DFT results

rev-vdW-DF2 predicts that the reaction Ru(EtCp)(dmpd)* → Ru(CH3C(CH)CHC(CH2)CH3)(EtCp)* + H* on Ru(0001) precovered with 7.5 NH per nm² (1.59 nm² cell, dmpd: 2,4-dimethylpentadienyl) (remark: this method missed its lab check on clean surfaces' barriers) has a forward barrier E$_a$,fwd, referenced to the adsorbed reactant of 0.65 eV.

rev-vdW-DF2 gives NH$_2$* dissociation to NH* + H* at the (111) surface of molybdenum (remark: this method missed its lab check) a forward barrier E$_a$,fwd, referenced to the adsorbed reactant of 1.00 eV.